{"compound": "rhombohedral NaH6Al3Se2O14", "space_group": "R-3m", "method": "PBEsol", "lattice constant a [Å]": 7.057, "lattice constant c [Å]": 17.08}
{"compound": "rhombohedral In2PAs", "space_group": "R-3m", "system": "(11-20) face, 3.9 Å slab", "method": "PBEsol", "work function [eV]": 4.7}
{"compound": "TaWS2Se2", "space_group": "P3m1", "system": "neutral W-on-Se antisite (next to 3 W), 24-atom cell, from the pure elements", "method": "r²SCAN+rVV10", "formation energy [eV]": 5.6}
{"compound": "triclinic Si6C5Ge", "space_group": "P1", "system": "N_{C} defect (site 3 of 5), site fraction 1/10", "method": "SCAN", "remark": "doubtful: it includes the strain energy of another functional's geometry", "substitution energy [eV]": 0.0}
{"compound": "monoclinic In2TeSe", "space_group": "C2/m", "method": "rev-vdW-DF2", "formation energy [eV per atom]": -0.4}
{"compound": "orthorhombic HgZnAu2Ca3Sr3", "space_group": "Amm2", "method": "PBEsol", "density of states within about 0.4 eV of the Fermi level [states/eV per atom]": 0.692, "energy of mixing from Sr3Ca3Au2Hg2 and Sr3Ca3Au2Zn2 in the Amm2 structure [meV/atom]": 0.483}
{"compound": "aluminum arsenide AlAs", "system": "(110) slab, roughly 8 Å in thickness, outermost As sites occupied by Sb", "method": "HSE06", "calculated smallest direct gap [eV]": 1.625}
{"compound": "trigonal In6ZnGeN8", "space_group": "P3m1", "system": "V_{N}^{0} defect (site 2 of 4), 32 atoms per supercell", "method": "PBE", "remark": "doubtful: the result may have an error that comes from the set-up or the analysis", "mean outward shift of the defect site's first shell of neighbours [Å]": 0.010}
{"compound": "monoclinic intermetallic Nb3Mo4", "space_group": "C2/m", "system": "(001) face, 14.2 Å slab", "method": "r²SCAN+rVV10", "remark": "doubtful: it includes the strain energy of another functional's geometry", "surface energy [J/m²]": 3.4}
{"compound": "orthorhombic HfTi2CN2", "space_group": "Imm2", "system": "Pb_{Ti} defect (site 2 of 2), site fraction 1/10", "method": "r2SCAN", "substitution energy [eV]": 8.3}
{"compound": "tetragonal intermetallic AgAuSn", "space_group": "I4mm", "system": "(100) face, 9.2 Å slab", "method": "revPBE", "remark": "doubtful: it includes the strain energy of another functional's geometry", "surface energy [J/m²]": 0.6}
{"compound": "rhombohedral TiSi4C5", "space_group": "R3m", "system": "N_{C} defect (site 2 of 5), site fraction 1/20", "method": "PBE", "substitution energy [eV]": -0.9}